Computed values

| Formula | Symmetry | Method | Cell volume per atom [Å^3/atom] |
|---|---|---|---|
| CuBr₃ | #166 | GFN1-xTB (tight binding) | 26.2 |